Calculated properties

Calculations on Ge substituting for Sn in MgGa2SnN4 (I-42m) (1 in 4) with HSE06 (remark: doubtful: it includes the strain energy of another functional's geometry) yield a ΔE_sub of -1.1 eV.
With PBEsol, we obtain for NiTi2O5 (Cmcm) an electron band mass of 2.03 m_e.